Calculations on a N-on-Ga antisite defect in wurtzite GaN (charge +3, Cs symmetry, local vibrational mode: the 3rd highest of 6) with r2SCAN yield a share of the mode's kinetic energy (on an N 1.40 Å from the defect's N, the higher in share of 2 such) of 0.31, a share of the mode's kinetic energy (on an N 1.40 Å from the defect's N, the lower in share of 2 such) of 0.30, a share of the mode's kinetic energy (on an N 1.31 Å from the defect's N) of 0.25 and a share of the mode's kinetic energy (on the defect's N) of 0.12.